non-crystalline InGaZnO4 formed by cooling at 270 kelvin per picosecond, O atom (bonded to 3 Ga at 1.84 to 1.89 Å), no defects, quench #5 by DFT-r2SCAN (remark: such values missed their lab check; a learned potential made the glass) → quadrupole coupling C_Q of ¹⁷O 4.78 MHz, field-gradient asymmetry η 0.35